According to DFT-r2SCAN, an In atom (neighbours O at 2.08, 2.09, 2.12 and 2.50 Å; H at 1.92 Å; nearest metal Ga at 3.21 Å; 1.92 Å from the defect) at an O vacancy holding one H (charge +1; as H on metal; the missing O was bonded to 3 In; nearest metals In at 2.2 Å, In at 2.2 Å, In at 3.0 Å, Zn at 3.2 Å and In at 3.7 Å) in amorphous InGaZnO4 of low density (4.75 g/cm³) (remark: not checked against measurements; a learned potential made the glass; without the cell's charged background, about 0.2 eV higher per unit of positive charge; with the core hole its sign may differ) has an initial-state In 1s binding-energy shift (relative to its element's mean in the defect-free film) of 0.56 eV and an initial-state In 1s binding-energy shift (relative to the same atom without the defect) of 0.58 eV. According to DFT-r2SCAN, an In atom (bonded to 6 O; 3.90 Å from the defect) at interstitial H (charge -1; as H on metal; nearest metals In at 1.9 Å, Ga at 2.0 Å, Ga at 2.1 Å, Ga at 2.8 Å and Zn at 3.4 Å) in amorphous indium gallium zinc oxide with an atomic ratio of In:Ga:Zn = 4:2:3 (remark: not checked against measurements; a learned potential made the glass; usually not the lowest form at this charge; without the cell's charged background, about 0.2 eV higher per unit of positive charge; with the core hole its sign may differ) has an initial-state In 1s binding-energy shift (relative to its element's mean in the defect-free film) of 0.19 eV and an initial-state In 1s binding-energy shift (relative to the same atom without the defect) of -0.03 eV. At the DFT-r2SCAN level, an In atom (with a share of the trapped electrons; neighbours O at 2.13, 2.13, 2.27, 2.48 and 2.59 Å; nearest metal Zn at 2.86 Å; 4.5 Å from the defect) at interstitial H (charge -1; as a hydroxyl; nearest metals Zn at 2.4 Å, Ga at 2.5 Å, Ga at 2.6 Å, In at 2.8 Å and Ga at 2.8 Å) in amorphous indium gallium zinc oxide with an atomic ratio of In:Ga:Zn = 2:1:2 (remark: not checked against measurements; a learned potential made the glass; the structure isn't a minimum in HSE06; it may ionize in a larger cell; metals trap two of the electrons, and in HSE06 such forms are almost never as stable as charge +1; includes a lasting rearrangement of the glass; without the cell's charged background, about 0.2 eV higher per unit of positive charge; with the core hole its sign may differ) shows an initial-state In 1s binding-energy shift (relative to its element's mean in the defect-free film) of 0.07 eV and an initial-state In 1s binding-energy shift (relative to the same atom without the defect) of 0.20 eV. According to DFT-r2SCAN, an In atom (neighbours O at 2.13, 2.14, 2.17, 2.27 and 2.34 Å; H at 1.85 Å; nearest metal In at 3.15 Å; 1.84 Å from the defect) at interstitial H (charge -1; as H on metal; nearest metals In at 1.8 Å, In at 1.9 Å, Zn at 3.1 Å, In at 3.3 Å and Ga at 3.3 Å) in amorphous indium gallium zinc oxide with an atomic ratio of In:Ga:Zn = 4:1:1 (remark: not checked against measurements; a learned potential made the glass; usually not the lowest form at this charge; without the cell's charged background, about 0.2 eV higher per unit of positive charge; with the core hole its sign may differ) has an initial-state In 1s binding-energy shift (relative to its element's mean in the defect-free film) of 0.14 eV and an initial-state In 1s binding-energy shift (relative to the same atom without the defect) of 0.19 eV. According to DFT-r2SCAN, an In atom (with a share of the trapped electrons; neighbours O at 2.02, 2.23, 2.50 and 2.57 Å; H at 2.39 Å; nearest metal Zn at 2.46 Å; 1.86 Å from the defect) at an O vacancy holding one H (charge -1; as H on metal; the missing O was bonded to 1 In, 1 Ga and 2 Zn; nearest metals In at 1.9 Å, Ga at 1.9 Å, Zn at 2.4 Å, Zn at 2.4 Å and Zn at 3.4 Å) in amorphous In-Ga-Zn oxide (In:Ga:Zn = 2:1:3) (remark: not checked against measurements; a learned potential made the glass; it may ionize in a larger cell; metals trap two of the electrons, and in HSE06 such forms are almost never as stable as charge +1; without the cell's charged background, about 0.2 eV higher per unit of positive charge; with the core hole its sign may differ) has an initial-state In 1s binding-energy shift (relative to its element's mean in the defect-free film) of 0.49 eV and an initial-state In 1s binding-energy shift (relative to the same atom without the defect) of 0.23 eV. At the DFT-r2SCAN level, an In atom (bonded to 6 O; 3.71 Å from the defect) at an O vacancy holding two H (charge +2; as one H on metal and a hydroxyl; the missing O was bonded to 3 In and 1 Zn; nearest metals In at 2.1 Å, In at 2.1 Å, In at 2.6 Å, Zn at 2.7 Å and In at 3.6 Å) in amorphous indium gallium zinc oxide with an atomic ratio of In:Ga:Zn = 5:1:3 (remark: not checked against measurements; a learned potential made the glass; includes a lasting rearrangement of the glass; without the cell's charged background, about 0.2 eV higher per unit of positive charge; with the core hole its sign may differ) shows an initial-state In 1s binding-energy shift (relative to its element's mean in the defect-free film) of 0.22 eV and an initial-state In 1s binding-energy shift (relative to the same atom without the defect) of 0.04 eV. According to DFT-r2SCAN, an In atom (bonded to 5 O; 3.16 Å from the defect) at interstitial H (charge -1; as a hydroxyl; nearest metals Ga at 2.4 Å, In at 2.6 Å, In at 2.7 Å, In at 3.2 Å and In at 3.2 Å) in amorphous indium gallium zinc oxide with an atomic ratio of In:Ga:Zn = 2:2:1 (remark: not checked against measurements; a learned potential made the glass; metals trap two of the electrons, and in HSE06 such forms are almost never as stable as charge +1; includes a lasting rearrangement of the glass; without the cell's charged background, about 0.2 eV higher per unit of positive charge; with the core hole its sign may differ) has an initial-state In 1s binding-energy shift (relative to its element's mean in the defect-free film) of -0.34 eV and an initial-state In 1s binding-energy shift (relative to the same atom without the defect) of 0.05 eV. According to DFT-r2SCAN, an In atom (bonded to 6 O; 3.51 Å from the defect) at interstitial H (charge -1; as H on metal; nearest metals In at 2.0 Å, In at 2.1 Å, Zn at 2.4 Å, Zn at 2.6 Å and Zn at 2.7 Å) in amorphous ternary oxide containing indium and zinc in a mole ratio of 1 to 3 (remark: not checked against measurements; a learned potential made the glass; usually not the lowest form at this charge; without the cell's charged background, about 0.2 eV higher per unit of positive charge; with the core hole its sign may differ) has an initial-state In 1s binding-energy shift (relative to its element's mean in the defect-free film) of -0.12 eV and an initial-state In 1s binding-energy shift (relative to the same atom without the defect) of -0.09 eV. At the DFT-r2SCAN level, an In atom (bonded to 5 O; to 6 O without the defect; 2.53 Å from the defect) at interstitial H (charge -1; as a hydroxyl; nearest metals In at 2.5 Å, In at 2.8 Å, In at 2.8 Å, Ga at 2.8 Å and Zn at 2.9 Å) in amorphous indium gallium zinc oxide with an atomic ratio of In:Ga:Zn = 10:1:1 (remark: not checked against measurements; a learned potential made the glass; it may ionize in a larger cell; metals trap two of the electrons, and in HSE06 such forms are almost never as stable as charge +1; includes a lasting rearrangement of the glass; without the cell's charged background, about 0.2 eV higher per unit of positive charge; with the core hole its sign may differ) shows an initial-state In 1s binding-energy shift (relative to its element's mean in the defect-free film) of -0.04 eV and an initial-state In 1s binding-energy shift (relative to the same atom without the defect) of -0.22 eV. At the DFT-r2SCAN level, an In atom (bonded to 5 O; 4.00 Å from the defect) at an O vacancy holding one H (charge -1; as H on metal; the missing O was bonded to 3 In; nearest metals In at 1.9 Å, In at 2.2 Å, In at 2.4 Å, In at 2.5 Å and Ga at 3.6 Å) in amorphous In-Ga-Zn oxide (In:Ga:Zn = 5:1:6) (remark: not checked against measurements; a learned potential made the glass; it may ionize in a larger cell; metals trap two of the electrons, and in HSE06 such forms are almost never as stable as charge +1; includes a lasting rearrangement of the glass; without the cell's charged background, about 0.2 eV higher per unit of positive charge; with the core hole its sign may differ) shows an initial-state In 1s binding-energy shift (relative to its element's mean in the defect-free film) of 0.59 eV and an initial-state In 1s binding-energy shift (relative to the same atom without the defect) of 0.08 eV. According to DFT-r2SCAN, an In atom (bonded to 6 O; 3.76 Å from the defect) at an O vacancy holding two H (charge +2; as one H on metal and a hydroxyl; the missing O was bonded to 1 In and 2 Ga; nearest metals In at 2.0 Å, Ga at 2.2 Å, Ga at 2.2 Å, Ga at 3.2 Å and In at 3.3 Å) in amorphous ternary oxide containing indium and gallium in a mole ratio of 1 to 1 (remark: not checked against measurements; a learned potential made the glass; the structure isn't a minimum in HSE06; without the cell's charged background, about 0.2 eV higher per unit of positive charge; with the core hole its sign may differ) has an initial-state In 1s binding-energy shift (relative to its element's mean in the defect-free film) of 0.16 eV and an initial-state In 1s binding-energy shift (relative to the same atom without the defect) of 0.29 eV. At the DFT-r2SCAN level, an In atom (bonded to 6 O; to 5 O without the defect; 3.53 Å from the defect) at interstitial H (charge +1; as a hydroxyl; nearest metals Zn at 2.5 Å, Ga at 2.5 Å, In at 2.6 Å, In at 2.8 Å and In at 2.9 Å) in amorphous indium gallium zinc oxide with an atomic ratio of In:Ga:Zn = 3:1:2 (remark: not checked against measurements; a learned potential made the glass; without the cell's charged background, about 0.2 eV higher per unit of positive charge; with the core hole its sign may differ) shows an initial-state In 1s binding-energy shift (relative to its element's mean in the defect-free film) of 0.45 eV and an initial-state In 1s binding-energy shift (relative to the same atom without the defect) of -0.33 eV. At the DFT-r2SCAN level, an In atom (bonded to 5 O; 3.30 Å from the defect) at an O vacancy holding one H (charge +1; as H on metal; the missing O was bonded to 1 In and 2 Ga; nearest metals Ga at 1.8 Å, In at 2.0 Å, Ga at 2.7 Å, Zn at 3.2 Å and In at 3.3 Å) in amorphous In-Ga-Zn oxide (In:Ga:Zn = 2:1:1) (remark: not checked against measurements; a learned potential made the glass; without the cell's charged background, about 0.2 eV higher per unit of positive charge; with the core hole its sign may differ) shows an initial-state In 1s binding-energy shift (relative to its element's mean in the defect-free film) of 0.06 eV and an initial-state In 1s binding-energy shift (relative to the same atom without the defect) of -0.10 eV. At the DFT-r2SCAN level, an In atom (bonded to 4 O; to 5 O without the defect; 2.53 Å from the defect) at an O vacancy (charge +2; the missing O was bonded to 3 In and 1 Ga; nearest metals In at 2.1 Å, In at 2.5 Å, In at 2.5 Å, Ga at 2.8 Å and Ga at 3.7 Å) in amorphous indium gallium zinc oxide with an atomic ratio of In:Ga:Zn = 3:2:1 (remark: not checked against measurements; a learned potential made the glass; without the cell's charged background, about 0.2 eV higher per unit of positive charge; with the core hole its sign may differ) shows an initial-state In 1s binding-energy shift (relative to its element's mean in the defect-free film) of 0.44 eV and an initial-state In 1s binding-energy shift (relative to the same atom without the defect) of 0.10 eV. According to DFT-r2SCAN, an In atom (bonded to 5 O and 1 H; to 6 O without the defect; 2.05 Å from the defect) at an O vacancy holding one H (charge +1; as H on metal; the missing O was bonded to 3 In and 1 Zn; nearest metals Zn at 2.1 Å, In at 2.1 Å, In at 2.6 Å, In at 3.1 Å and In at 3.2 Å) in amorphous ternary oxide containing indium and zinc in a mole ratio of 1 to 2 (remark: not checked against measurements; a learned potential made the glass; without the cell's charged background, about 0.2 eV higher per unit of positive charge; with the core hole its sign may differ) has an initial-state In 1s binding-energy shift (relative to its element's mean in the defect-free film) of 0.06 eV and an initial-state In 1s binding-energy shift (relative to the same atom without the defect) of 0.36 eV. According to DFT-r2SCAN, an In atom (bonded to 5 O and 1 H; to 5 O without the defect; 1.97 Å from the defect) at interstitial H (charge -1; as H on metal; nearest metals Zn at 1.5 Å, In at 2.0 Å, In at 3.3 Å, Zn at 3.6 Å and In at 3.7 Å) in amorphous indium gallium zinc oxide with an atomic ratio of In:Ga:Zn = 1:1:2 (remark: not checked against measurements; a learned potential made the glass; usually not the lowest form at this charge; includes a lasting rearrangement of the glass; without the cell's charged background, about 0.2 eV higher per unit of positive charge; with the core hole its sign may differ) has an initial-state In 1s binding-energy shift (relative to its element's mean in the defect-free film) of -0.11 eV and an initial-state In 1s binding-energy shift (relative to the same atom without the defect) of -0.22 eV.